Computed values

optB88-vdW//r2SCAN+rVV10 predicts that tricarbonyl(cycloheptatriene)molybdenum adsorbed on a full inhibitor layer of butanal (bound by butanal → C4H7O* + ½ H2; 5.9 per nm²) on bare Mo(110) surface (in-plane cell area 1.54 nm²) (remark: not checked against measurements) has a molecular adsorption energy (negative if bound) of -0.71 eV.
optB88-vdW//r2SCAN+rVV10 predicts that tetrakis(dimethylamido)molybdenum adsorbed on a full inhibitor layer of acetylacetone (enol) (bound by Hacac → C5H7O2* + ½ H2; 2.7 per nm²) on bare W(110) surface (in-plane cell area 1.48 nm²) (remark: not checked against measurements) has a molecular adsorption energy (negative if bound) of -0.89 eV.